Computed values

When rhombohedral Al4P3 [R-3m] is calculated with rev-vdW-DF2, the mean atomic volume is 17.0 Å³ per atom.
When orthorhombic YAgSTe [Pmm2] (under biaxial strain of +2% in the (001) plane) is calculated with LDA (remark: doubtful: the gap is so narrow that the bands may be crossed or inverted), the computed band gap is 0.04 eV.
When cubic CeOSe [F-43m] is calculated with r2SCAN, the mean atomic volume is 20.7 Å³ per atom.
When rhombohedral Mg2Hg2TeSe3 [R3m] is calculated with PBEsol, the mean atomic volume is 29.1 Å³ per atom.